Calculated properties

Formula  Symmetry  System  Theory  Result  measured
KAl₂TaO₆  R3̄, rhombohedral  temperature: 300  Boltzmann equation in PET-MAD, on a structure that the potential relaxed and DFT didn't  share of the lattice thermal conductivity that is tunnelling between modes at 300 K by the Boltzmann equation in a learned potential 8 %; share of the heat-carrying phonons' scattering that is by four-phonon collisions at 300 K by the Boltzmann equation in a learned potential 6 %; free path beyond which half of the heat is carried at 300 K by the Boltzmann equation in a learned potential 18.1 nm  -
TiTaO₄  Cmmm, orthorhombic  -  r²SCAN+rVV10  volume 11.1 Å³ per atom  -
orthorhombic TiNiSi  Pnma, orthorhombic  -  r²SCAN  root-mean-square Fermi velocity 2.28 10⁵ m/s  -
Be10P2Se7  P42/nmc  -  r²SCAN+rVV10  theoretical Kane energy of the transition across the least direct gap 0.00 eV  -
Pd₂ICl₃  P1, triclinic  temperature: 300, bands: hse06, carriers: holes, doping: 19  r²SCAN's bands fitted to HSE06's (with spin-orbit coupling)  band gap of the bands used, in HSE06 with spin-orbit coupling 1.33 eV  -
CaZr2S3  P-3m1  -  r²SCAN+rVV10  density 4.57 g/cm³; energy above competing phases 195 meV/atom; cohesive energy 5.80 eV/atom; states at Fermi level 0.35 per eV per atom  -
scotlandite (lead sulfite)  -  -  r²SCAN  Fröhlich coupling α of the electrons 3.74; binding of the electrons' large polaron 141.8 meV; Fröhlich coupling α of the holes 6.75; mean energy of the longitudinal polar phonons 36 meV; electronic permittivity behind the polarons 4.17; static permittivity behind the polarons 35.0  -
BAsO₃  Cc, monoclinic  -  r²SCAN  formation energy -1.85 eV per atom  -
Y2O  I41/amd  -  r²SCAN  volume 20.1 Å³ per atom  -
BiThN  P4/nmm, tetragonal  -  r²SCAN  net magnetic moment 0.00 μB per atom  -
Ba(SCN)Cl  P2₁/m, monoclinic  -  HSE  static dielectric constant 7.5  -
Y₂AsS  R3̄m, rhombohedral  -  GGA-PBEsol  resistivity at 300 K 17.4 μΩ cm  -
PdCuZn  P4mm, tetragonal  -  r²SCAN  volume 13.1 Å³ per atom  -
KNbCl6  I-4  temperature: 600, doping: 21  a relaxation time of 10 fs in r²SCAN with spin-orbit coupling  peak power factor with electrons at 600 K for 10 fs 25.4 μW/(cm K²); peak power factor with holes at 600 K for 10 fs 21.5 μW/(cm K²)  -
anti-Ruddlesden-Popper Sr₄P₂O  I4/mmm, tetragonal  -  r²SCAN+rVV10  lowest optical vibration at Γ 60 cm⁻¹; highest vibration at Γ, with the longitudinal shift 428 cm⁻¹; mean frequency of the polar vibrations 83 cm⁻¹  -
CsGaTe₂  C2/c, monoclinic  -  r²SCAN+rVV10  density 4.79 g/cm³; energy above competing phases 30 meV/atom; cohesive energy 3.07 eV/atom  -
MgZn₂TeO₆  R3, rhombohedral  -  r²SCAN  formation energy -1.74 eV per atom  -
beta-GaO(OH)  Pmn21  -  DD-r²SCANH with spin-orbit coupling  theoretical band gap 6.63 eV  GaO(OH) (α, Pnma): optical gap = 5.27 eV (direct allowed transition, sol-gel dip-coated film on quartz, UV-VIS absorption)
NaTaTe₂  P6₃/mmc, hexagonal  -  a calculation of effective masses (r²SCAN on HSE06+D3's structure, without spin-orbit coupling)  hole mass in the lightest direction 0.34 mₑ; hole mass in the heaviest direction 7.78 mₑ; holes' distance to the next band at their edge 0.00 eV; electrons' least distance to the next band, among the states near their edge 0.60 eV; holes' least distance to the next band, among the states near their edge 0.00 eV; mean mass of the heavier carrier in r2SCAN 0.50 mₑ  -
NaYCu₂O₄  P4/mmm, tetragonal  -  a learned potential, at 300 K with vibrations, on a structure that the potential relaxed and DFT didn't  volume at 300 K with vibrations by a learned potential 11.64 Å³ per atom  -
LiBa₂CuAs₂  P6̄m2, hexagonal  -  r²SCAN  electron mass in the lightest direction 1.06 mₑ; electron mass in the heaviest direction 6.23 mₑ; density-of-states mass of the electrons 3.18 mₑ; electrons' distance to the next band at their edge 0.11 eV; electrons' least distance to the next band, among the states near their edge 0.11 eV; hole mass in the lightest direction 0.25 mₑ  -
CoNiBe2  Fm-3m  -  r²SCAN  resistivity at 300 K of a square wire 8 nm wide in r2SCAN 13.6 μΩ cm  -
Pt₂ZrAl  P6₃/mmc, hexagonal  element: Zr  r²SCAN, with a core hole  mean Zr 3d5/2 binding energy with a core hole 179.59 eV; range of the Zr 3d5/2 binding energies over the sites 0.00 eV  -
Ni2UO6  C2/m  -  r²SCAN+U  volume 10.8 Å³ per atom  -